{"formula": "potassium sodium cadmium sulfide KNaCdS2", "sg": "#119", "xc": "GGA-PBEsol", "volume [Å³/atom]": 24.9}